DFT results

[HSE06 on r2SCAN geometries] amorphous mixed oxide of indium, gallium and zinc in the atomic proportions 4:2:3, O atom (neighbours Ga at 1.87 Å (which has 4 O), Ga at 1.88 Å (2 O), Zn at 1.98 Å (4 O); 2.81 Å from the defect) at an O vacancy with one H 2.8 Å away (charge 0; as H on metal; the missing O was bonded to 2 In and 1 Ga; the metals nearest to the vacant site are Ga at 1.8 Å, Ga at 2.3 Å, In at 2.4 Å, Zn at 2.5 Å and In at 2.9 Å) (remark: a learned potential made the glass; it may ionize in a larger cell; this form is never the stable one in HSE06): net s spin on the atom (in its PAW sphere) = 0.006 electrons, net p spin on the atom (in its PAW sphere) = 0.041 electrons